First-principles data

1. Ti5VCrBi in Pmm2: r2SCAN formation energy from the elements 0.01 eV per atom
2. Ca$_{3}$HfO$_{5}$ in C2/m, no. 12: r2SCAN formation energy from the elements -3.39 eV per atom
3. CaNiScO$_{4}$ in P-1, no. 2: r2SCAN+U formation energy from the elements -2.68 eV per atom
4. LuMoO$_{3}$ in P-1, no. 2: r2SCAN formation energy from the elements -2.91 eV per atom
5. Zn3Mo2N4 in P3m1: r2SCAN formation energy from the elements -0.36 eV per atom
6. K$_{2}$Ba$_{2}$SCl$_{4}$ in Cm, no. 8: r2SCAN formation energy from the elements -2.49 eV per atom
7. PbSi6 in R-3m: r2SCAN formation energy from the elements 0.09 eV per atom
8. Na$_{4}$WSe$_{4}$S in P3, no. 143: r2SCAN formation energy from the elements -0.92 eV per atom